* hydroxylated wz-ZnO(0001) (5.6 μ-OH nm⁻²), surface Zn atom (bonded to 4 O; 1.2 Å below the adsorbate-free surface's top heavy atom) beside intact adsorbed iPrOH, coverage 0.92 per nm²: r2SCAN ΔSCF on r2SCAN+rVV10 geometries (remark: the slab has an unscreened polarization field; the slab's own field lowers the top's lines by roughly 0.2 eV against the substrate's; its calibration, in a metal, may not carry over; at best metastable, as a reacted form is lower; a bond of the surface opens) core-level Zn 2p3/2 binding energy (from the vacuum level of the adsorbate-free surface, calibrated to one measured line) 1024.21 eV